Task: estimate the r2SCAN+rVV10 result for silicon oxynitride glass (SiO₁.₄₅₅N₀.₃₆₄) (remark: a learned potential made the glass).
Answer: electronic dielectric constant 2.59 and static dielectric constant 4.91

Task: estimate the r2SCAN+rVV10 result for amorphous Si$_{23.5}$B$_{8.5}$Ca$_{8.5}$O$_{42.3}$N$_{17.3}$ (remark: a learned potential made the glass).
Answer: electronic dielectric constant 2.87 and static dielectric constant 7.44

Q: What does r2SCAN+rVV10 give for amorphous In$_{33.2}$Zn$_{4.9}$Al$_{2.9}$O$_{59}$ (remark: a learned potential made the glass)?
A: The electronic dielectric constant is 4.40 and the static dielectric constant is 16.3.

Task: estimate the r2SCAN+rVV10 result for amorphous Sn76Zn13Ge11 oxide (remark: a learned potential made the glass).
Answer: electronic dielectric constant 4.21 and static dielectric constant 14.3

Q: What does r2SCAN+rVV10 give for amorphous Si$_{21}$K$_{11.4}$P$_{5.7}$O$_{61.9}$ (remark: a learned potential made the glass)?
A: The electronic dielectric constant is 2.21 and the static dielectric constant is 5.75.

Q: What does r2SCAN+rVV10 give for amorphous Bi-Nb-Ta-Ti-O (cation ratio Bi:Nb:Ta:Ti = 70:14:9:7) (remark: a learned potential made the glass)?
A: The electronic dielectric constant is 5.11 and the static dielectric constant is 31.7.

Q: What does r2SCAN+rVV10 give for amorphous silicon-selenium (11 at.% Si and 89 at.% Se) (remark: a learned potential made the glass)?
A: The electronic dielectric constant is 6.40 and the static dielectric constant is 7.84.

Q: What does r2SCAN+rVV10 give for amorphous Ta$_{15.4}$Si$_{13.2}$Ti$_{2.2}$O$_{69.2}$ (remark: a learned potential made the glass)?
A: The electronic dielectric constant is 3.35 and the static dielectric constant is 10.3.

Q: What does r2SCAN+rVV10 give for amorphous Hf$_{15.5}$Zr$_{10.7}$La$_{10.3}$Al$_{3.2}$O$_{34.9}$N$_{25.3}$ (remark: a learned potential made the glass)?
A: The electronic dielectric constant is 5.46 and the static dielectric constant is 25.8.

Task: estimate the r2SCAN+rVV10 result for amorphous Al$_{23.9}$Hf$_{13.4}$O$_{62.7}$ (remark: a learned potential made the glass).
Answer: electronic dielectric constant 3.43 and static dielectric constant 12.7

Task: estimate the r2SCAN+rVV10 result for amorphous silicon-nitrogen-oxygen (47 at.% Si, 43 at.% N and 10 at.% O, mass density 2.589 g cm⁻³) (remark: a learned potential made the glass).
Answer: electronic dielectric constant 4.83 and static dielectric constant 8.66

Task: estimate the r2SCAN+rVV10 result for amorphous Hf83Lu12Al5 oxynitride with 50% N (remark: a learned potential made the glass).
Answer: electronic dielectric constant 5.77 and static dielectric constant 25.7